Calculated properties

VSr₂S₄ (space group Pnn2) was studied in r²SCAN+rVV10, where its specific heat c_v at 298 K equals 0.449 kJ/(kg K). NbCuO₃ (space group P2₁/c) (temp. 300 K) was studied in DFT (r2SCAN), where its 50% thermal conductivity accumulation frequency equals 92 1/cm and its 90% thermal conductivity accumulation frequency equals 268 1/cm. Within r²SCAN and r²SCAN+rVV10, PtSnSe4 (space group P2/m) is found to have a static k value of 18. SbB2O4F (space group P32) (at 600 K) was studied in DFT (r2SCAN), where its grain-interior phonon thermal conductivity parallel to a at 100 nm grain size equals 1.2 W/(m K), its intragranular κ_lat along the b axis (grain size 100 nm) equals 1.2 W/(m K) and its c-axis lattice thermal conductivity of a single 100 nm grain equals 2.3 W/(m K). LiTi2(PO4)3 (space group R-3c) was studied in DFT (r2SCAN) (remark: without LO-TO splitting), where its highest optical phonon frequency at Γ equals 1216 1/cm. ScTaO4 (space group Pnc2) was studied in DFT (r2SCAN), where its Sc root mean square displacement (1D RMSD) at 298 K equals 0.066 Å, its Ta root mean square displacement (1D RMSD) at 298 K equals 0.056 Å and its O root mean square displacement (1D RMSD) at 298 K equals 0.074 Å. Within DFT (r2SCAN), MgS (magnesium sulfide) (space group R3m) is found to have a specific heat c_v at 298 K of 0.773 kJ/(kg K). Within r²SCAN+rVV10, P₂S₇ (space group P2₁/c) is found to have a V/N of 25 Å³/atom.